Calculated properties

[HSE06] V_O plus 2 N replacing 2 neighboring O, near the a-Al2O3/a-InGaZnO4 heterointerface, 0.6 Å into the amorphous Al2O3 from interface 1 (remark: one site in one model; a lower structure may be missing; a nearby site is lower; a lower state of another sort isn't counted; the defect moves or rebonds away from this site; includes a wider rearrangement of the stack; not checked against measurements): ΔE_pass vs. gas-phase N2 and O2 molecules, negative if exothermic, EF at the mid-gap of a-InGaZnO4 = 8.48 eV
[r²SCAN+rVV10] α-cristobalite SiO2(101) slab bearing 4.9 single silanols (≡Si-OH) per square nanometer of surface, loss peak (mostly the Si-O stretch of O bonded to Hf and Si) in the infrared difference spectrum (after less before, reacting groups only, field normal to the surface, 20 cm-1 line width) of the step O-HfCl3* + N2H4 → O-HfCl2(NHNH2)* + HCl (earlier: HfCl4 binds at O-H and loses Cl as HCl), 1.6 nm² cell (remark: such values missed their lab check in r2SCAN+rVV10; the product may have lower forms): band position (harmonic approximation) = 1029 cm^-1
[RPBE//rev-vdW-DF2] conversion of the ring species cyclo[C(CH2CH3)CH2CH2CH2CH]* to cyclo[C(CH2CH3)CH2CH2CHCH]* with release of H* onto Ni(111): transition-state energy referenced to the vapor-phase reactant = 1.03 eV
[DD-PBE0] H_i defect in amorphous In-Ga-Zn oxide, cation ratio In:Ga:Zn = 1:3:6, mean over sites (remark: a learned potential made the glass; not checked against measurements; some of its traps are shallow in r2SCAN, and may ionise in a larger cell): (+1/-1) defect level below the bottom of the conduction band = 0.01 eV, (+1/-1) charge transition level below the conduction band minimum, after any downhill hop in each charge state = 0.00 eV
[r2SCAN] amorphous InGaZnO4 generated with a cooling rate of 270 K/ps, Zn atom (bonded to 5 O; 2.73 Å from the defect) at interstitial H (charge +1; as a hydroxyl; nearest metals Ga at 2.3 Å, Ga at 2.7 Å, Zn at 2.7 Å, In at 2.8 Å and Zn at 3.0 Å) (remark: such values missed their lab check; a learned potential made the glass): ⁶⁷Zn quadrupole coupling constant (C_Q) = 17.5 MHz, quadrupole asymmetry parameter η = 0.76
[HSE06 on r²SCAN geometries] amorphous-phase Ga2O3, Ga atom (bonded to 5 O at 1.84 to 2.24 Å), defect-free, quenched sample 2 (remark: such values missed their lab check; a learned potential made the glass): C_Q(⁷¹Ga) = 25.3 MHz
[DD-RSH-CAM] orthorhombic Ta3N5, interstitial Mo atom: shortest Mo–N bond length, q = +6 = 1.92 Å, shortest Mo–N bond length, q = +5 = 2.11 Å, shortest Mo–N bond length, q = +4 = 2.16 Å, shortest Mo–N bond length, q = +2 = 2.20 Å, shortest Mo–N bond length, q = +1 = 2.14 Å, shortest Mo–N bond length, q = 0 = 2.14 Å
[HSE06 on r²SCAN geometries] amorphous In-Ga-Zn oxide (In:Ga:Zn = 1:1:4), O atom (bonded to 1 In and 3 Zn; 2.93 Å from the defect) at an O vacancy holding one H (charge +1; as H on metal; the missing O was bonded to 1 In, 1 Ga and 1 Zn; nearest metals In at 1.8 Å, Zn at 2.5 Å, Ga at 2.6 Å, In at 3.2 Å and Zn at 3.4 Å) (remark: such values missed their lab check; a learned potential made the glass; the sign means little, as η is near 1): ¹⁷O quadrupolar coupling constant C_Q = 2.61 MHz
[optB88-vdW//r²SCAN+rVV10] amorphous HfO2 with 6.7 OH per nm², reaction O-[C3H9Si]* + Hf(MeCp)2Me(OMe) → O-Hf(MeCp)2(OMe)* + [C3H9Si]Me (Hf(MeCp)2Me(OMe) = methoxo(methyl)bis(methylcyclopentadienyl)hafnium) at a full inhibitor layer of (dimethylamino)trimethylsilane (bound by SiMe3(NMe2) + H* → SiC3H9* + C2H7N; 2.5 per nm²), less one molecule per cell,, 1.19 nm² cell (remark: not checked against measurements; one patch of a glass that a learned potential made): adsorbed-product state energy with respect to the isolated reactants = -1.85 eV, overall reaction energy, separated reactants to separated products = -1.07 eV
[LDA] polar Pca2₁ orthorhombic Hf0.5Zr0.5O2, clamped to the polar phase's (111) plane at -2% biaxial strain, in its own lowest orientation, one quasi-random Hf16Zr16O64 cell (remark: not checked against measurements): energy above the polar Pca2_1 film = -0.3 meV per formula unit
[r²SCAN with semicore states] amorphous oxide of In and Ga in the atomic ratio 1:1, O atom (bonded to 2 In and 2 Ga at 1.89 to 2.30 Å), defect-free, quenched sample 2 (remark: such values missed their lab check; a learned potential made the glass): ¹⁷O quadrupolar coupling constant C_Q = 1.67 MHz
[harmonic transition-state theory on RPBE//rev-vdW-DF2] decomposition of chemisorbed or physisorbed CHNH to surface-bound HCN and H on Hf/N-terminated HfN(100) (remark: the program warned about an electronic state): 200 °C forward rate constant, log10(k/s⁻¹) = -0.8, 300 °C forward rate constant, log10(k/s⁻¹) = 1.6, 400 °C forward rate constant, log10(k/s⁻¹) = 3.4, log10 kb (s⁻¹ per site, unit coverages) at 300 °C = 0.3